DFT results

crystal	symmetry	system	method	remark	result
Cu (copper)	Fm-3m, no. 225	free-standing [100] nanowire (d = 0.61 nm), 9 atoms/cell, 300 K, I ∥ wire axis	DFT-r2SCAN	not checked against measurements	conductance in the ballistic limit (Fermi energy shifted by -0.2 eV) 3.34 G₀; conductance in the ballistic limit (Fermi energy shifted by -0.1 eV) 4.82 G₀; conductance in the ballistic limit (Fermi energy shifted by +0.1 eV) 5.98 G₀; conductance in the ballistic limit (Fermi energy shifted by +0.2 eV) 6.01 G₀
reaction SiHN(CH3)2* → N(CH3)2* + SiH* on Si-terminated PtSi(011) (axes b < a < c)	-	-	harmonic transition-state theory on rev-vdW-DF2	this method missed its lab check on barriers	log10 of the forward rate coefficient in s⁻¹ at 200 °C 7.7; log10 of the forward rate coefficient in s⁻¹ at 300 °C 8.7; log10 of the forward rate coefficient in s⁻¹ at 400 °C 9.4; log10 of the backward rate constant in site⁻¹ s⁻¹ at 300 °C and unit coverages 7.5
reaction SiI* → I* + Si* on Mo/Si-terminated tetragonal MoSi2(110)	-	-	r2SCAN+rVV10//rev-vdW-DF2	the same calculation in rev-vdW-DF2 missed its lab check; no saddle, as the path falls straight to the products; the top lies below the separated reactants or products	E_a along the proposed path (from the adsorbed reactant) -0.01 eV
Al(NMe2)3 adsorbed on fluorinated α-Al2O3(0001), with 15.3 bridging F per nm²	-	coverage 0.73 per nm², intact	r2SCAN+rVV10	not checked against measurements; counts from the monomer, though the vapour can be largely dimers	adsorption energy E_ads (negative = exothermic) -0.62 eV
aqueous-phase [Zn(C6H5O)(H2O)5]+	-	octahedral, singlet, ligand bound by 1 phenolic O; ligand, in any protonation state: phenolate	ωB97M-V/SMD//B3LYP-D4 with 12 explicit outer waters	-	net IAO charge on the outer-sphere waters 0.23 e
the gas-phase reaction MoI3 → MoI2 + I	-	-	ωB97M(2)//PBE0-D3(BJ)	not checked against measurements	enthalpy of reaction at 298 K 257.1 kJ/mol
bare Co(0001)	-	bis(ethylcyclopentadienyl)ruthenium adsorbed on a full inhibitor layer of butanal (bound by butanal → C4H7O* + ½ H2; 6.1 per nm²), less one molecule per cell,, 1.47 nm² cell	rev-vdW-DF2//r2SCAN+rVV10	not checked against measurements; the reference layer relaxed to a lower form	molecular ΔE_ads (negative for binding) -0.41 eV
first intermediate in the aqueous cleavage of the Si-Ge bond of SiH2(GeH3)-GeH3 (a cluster model of SiGe) by F⁻ with NH4⁺	-	3 further explicit waters, etchant at 1 mol/L, its parts already together, direct path with no adduct; at this point: with the bond broken and a new group on the center	B3LYP-D4/C-PCM	-	Si–Ge(leaving group) distance 3.608 Å; Si–F bond distance (new bond) 1.677 Å; ∠(new bond, bond to LG) 162 degrees
SF6 adsorbed on bare Mo(110)	-	coverage 0.89 per nm², intact	r2SCAN+rVV10	at best metastable, as a reacted form is lower in r2SCAN+rVV10	shortest nonbonded distance from F of the adsorbed species to Mo of the substrate surface 3.14 Å; largest Δd(S-F) on adsorption 0.012 Å
ZnInGaO4 (IGZO)	R3m, no. 160	point defect Sn(Ga), ordered structure, +1 charge state	DFT-r2SCAN	-	Sn–O distance to the 3 nearest O neighbors 2.00 Å; harmonic tin–oxygen stretch constant for the 3 closest oxygen atoms 13.5 eV/Å²; d(Sn–O) for the 4th nearest O atom 2.01 Å; Sn–O stretching force constant for the 4th nearest O atom 11.8 eV/Å²; d(Sn–O) for the 5th nearest O atom 2.03 Å; Sn–O stretching force constant for the 5th nearest O atom 11.4 eV/Å²
clean (10-10) surface of GaN	-	C atom (in CH3; bonded to 3 H, and to Ga of the surface) of reacted SiMe3Cl (split into C2H6ClSi (on Ga and N) and CH3 (on Ga)), θ = 1.01 nm⁻²	r2SCAN+rVV10	other products may be lower	C–H bond length 1.09 Å; interatomic distance of the C-Ga bond (adsorbate to substrate) 1.98 Å; height above the topmost non-hydrogen atom of the adsorbate-free surface 2.0 Å
PH3* → PH2* + H* on Ru(0001)	-	-	rev-vdW-DF2	not checked against measurements	energy of reaction with all species adsorbed separately -1.20 eV
Si(100)-(2×1), with one F on each dimer atom	-	surface F atom (bonded to Si; level with the surface's top heavy atom; one of 8 alike)	PBEsol ΔSCF on r2SCAN+rVV10 geometries	-	binding energy E_b of the fluorine 1s level with respect to the vacuum level on a scale anchored to one measured peak 691.57 eV
reaction AlCpI2* → AlI2* + (Cp)* on Al/Co-terminated CoAl(110)	-	-	harmonic transition-state theory on rev-vdW-DF2	this method missed its lab check on barriers; the barrier may be far too high, as the path may not begin at the reactant's lowest pose; only an estimate, as no saddle converged	log10 of the reactive sticking probability at 300 °C 0.0
hcp Ti(0001)–bcc Mo(110) contact	-	the lowest in energy of 3 small samples, listed from the bottom up, matched at 14:15 surface cells, strained by up to 0.7%, close-packed rows parallel, with about 50% of the atoms exchanged at random between the two interfacial planes	RPBE	the same calculation in r2SCAN missed its lab check; the mixing is imposed, and needn't be stable	work of adhesion between Ti (bottom) and Mo (top), including the demixing energy 4.71 J/m2
isolated neutral W–Hg atom pair	-	lowest electronic state found, interaction energy divided by the bare nuclear Coulomb repulsion	scalar-relativistic r2SCAN	not checked against measurements; lacks spin-orbit coupling, which matters here	φ(r = 1.2 Å) 0.00187; φ(r = 1.3 Å) 0.00133; φ(r = 1.4 Å) 0.000953; φ(r = 1.5 Å) 0.000686; φ(r = 1.6 Å) 0.000490; φ(r = 1.8 Å) 0.000247